HSE06 on r2SCAN geometries run on low-density a-InGaZnO4 (ρ = 5.24 g/cm³), Ga atom (with a share of the trapped electrons; neighbours O at 1.85, 1.86 and 1.97 Å; nearest metal Ga at 2.67 Å; 1.67 Å from the defect) at an O vacancy (charge 0; the missing O was bonded to 2 Ga and 1 Zn; nearest metals Ga at 1.6 Å, Ga at 1.7 Å, Zn at 2.6 Å, Ga at 3.3 Å and Zn at 3.5 Å) (remark: such values missed their lab check; a learned potential made the glass) finished: ⁷¹Ga quadrupolar coupling constant C_Q = 10.0 MHz, EFG asymmetry parameter η = 0.20